| compound | space group | experiment | functional | result |
|---|---|---|---|---|
| PbCl2 | Fm-3m | PbCl2 (Pnma): electronic permittivity = 4.5 (square of refractive index) | r²SCAN | optical permittivity ε_opt 4.29 |
| Na2Nb2(P2O7)3 | P6_3/m | - | r²SCAN | optical permittivity ε_opt 2.85; lowest optical phonon frequency at Γ 65 cm^-1; highest zone-centre phonon wavenumber with the longitudinal-optical (LO) correction 1331 cm^-1 |
| K2P2O5F2 | C2/c | - | r²SCAN | optical permittivity ε_opt 2.15 |
| ordered K0.7Na0.3Cl | Cmmm | - | GGA-PBEsol | optical permittivity ε_opt 2.43; lowest optical phonon frequency at Γ 29 cm^-1; highest zone-centre phonon wavenumber with the longitudinal-optical (LO) correction 226 cm^-1; frequency ω for in-phase motion of sodium and its periodic copies 94 cm^-1 |
| RbCuO | Cmcm | - | r²SCAN | optical permittivity ε_opt 3.67 |
| Ba3HBr5 | Amm2 | - | r²SCAN | optical permittivity ε_opt 3.61 |
| LiScMg2Sn2 | P-4m2 | - | r²SCAN | optical permittivity ε_opt 14.21; lowest optical phonon frequency at Γ 84 cm^-1; highest zone-centre phonon wavenumber with the longitudinal-optical (LO) correction 308 cm^-1 |
| Cs2NiP2 | Cmcm | - | r²SCAN | optical permittivity ε_opt 7.19 |